First-principles data

Calculations on trigonal AlFe$_3$Si$_2$ (P$\bar{3}$m1, no. 164) with r2SCAN yield a formation energy from the elements of -0.28 eV atom⁻¹.
Calculations on orthorhombic InAgTeSe (I2$_1$2$_1$2$_1$, no. 24) with r2SCAN+rVV10 yield a ρ$_{calc}$ of 5.86 g cm⁻³, a ΔE vs. competing phases of 11 meV per atom and a crystal binding energy relative to isolated atoms of 3.16 eV atom⁻¹.
Calculations on Cu2CdSnSe2S2 (C2) with HSE06 yield a mean atomic volume of 23.1 Å^3/atom.
With r2SCAN+rVV10, we obtain for a (11$\bar{2}$) slab of realgar (arsenic monosulfide) a surface formation energy of 0.18 J/m².
Calculations on β-GaSe (P63/mmc) with HSE06+D3 yield a magnetic moment of 0.00 μB/atom.
With r2SCAN+rVV10, we obtain for Sn(CO3)2 (Pa-3) a mean atomic volume of 11.7 Å^3/atom.
Calculations on Sr16Mn7RhMo8O48 (P1) with r2SCAN+U yield a ρ$_{calc}$ of 5.57 g cm⁻³ and a ΔE vs. competing phases of 17 meV per atom.
With r2SCAN+D4, we obtain for trigonal Hf$_3$Se$_5$ (P31m, no. 157) a formation energy from the elements of -1.24 eV atom⁻¹.
Calculations on the monoclinic Th$_4$GeSb$_3$(10$\bar{1}$) surface (P2/c, no. 13) with the study of adsorption in BEEF-vdW (on RPBE's structures) yield a standard deviation of the nitrogen adsorption energy over the BEEF-vdW ensemble of 0.31 eV.
With r2SCAN+U, we obtain for Cr2UO6 (P-31m) a magnetic moment of 0.00 μB/atom.
Calculations on tetragonal WTaN (P4/nmm, no. 129) with r2SCAN yield a bulk modulus B$_0$ of 340 GPa.
With r2SCAN, we obtain for monoclinic Ag$_8$RhGe$_8$Si$_7$P$_{24}$ (Cm, no. 8) a formation energy from the elements of -0.09 eV atom⁻¹.